* a-HfO2 functionalized with OH at 6.7 groups/nm², surface Hf atom (bonded to 6 O, and to F of the adsorbate; 3.1 Å below the adsorbate-free surface's top heavy atom) beside intact adsorbed CF2, at a coverage of 0.84/nm²: PBEsol ΔSCF on r²SCAN+rVV10 geometries (remark: its lab check passed, but had no case like this; one small patch, and a learned potential made the glass; partly dissociated, with a bond stretched by over 18%; at best metastable, as a reacted form is lower; a bond of the surface opens; less sure for a transition metal in a compound) Hf 4f7/2 binding energy shift relative to the substrate peak 0.41 eV